| crystal | case | method | remark | mean energy change of the reaction on going from zero to this coverage [eV] |
|---|---|---|---|---|
| initially bare Au(100), after adsorbing 0.7 S per nm² | reaction 1/2 S2(g) → S(surface), 1.34 nm² cell | rev-vdW-DF2//r²SCAN+rVV10 | r2SCAN+rVV10 missed its lab check | -1.31 |
| initially bare Rh(111), after adsorbing 1.3 Cl per nm² | reaction Cl(g) → Cl(surface), 0.75 nm² cell | r²SCAN+rVV10 | this method missed its lab check; its electronic state is in doubt; r2SCAN+rVV10's magnetism here may be an artefact | -3.75 |